First-principles data

When interstitial H in amorphous InGaZnO4 (cooled at 270 K/ps) (168-atom sample no. 7) is calculated with DD-PBE0 + transition-state theory with r²SCAN prefactors (remark: a learned potential made the glass; the activation energy is too high, to judge by measurements), the log₁₀(D / cm² s⁻¹) in charge state +1 at 100 °C is -17.6, the log₁₀(D / cm² s⁻¹) in charge state +1 at 200 °C is -14.0, the log₁₀(D / cm² s⁻¹) in charge state +1 at 300 °C is -11.7 and the log₁₀(D / cm² s⁻¹) in charge state +1 at 400 °C is -10.1.